[r2SCAN meta-GGA] Co4Ni15Al intermetallic (P4/mmm, no. 123): average partial charge on cobalt by Bader partitioning = 0.24 e, average partial charge on nickel by Bader partitioning = -0.20 e, average partial charge on aluminum by Bader partitioning = 2.05 e